{"compound": "Si", "system": "pair made of a substitutional gold atom and a substitutional nitrogen atom, charge state 0, C_3v symmetry", "method": "HSE06 at r²SCAN's lattice", "remark": "the ground state's spin is unsure; another spin is lower in r2SCAN", "mean distance from N to 3 Si neighbours (for the defect's N, 64-site cell, one k-point) [Å]": 1.854}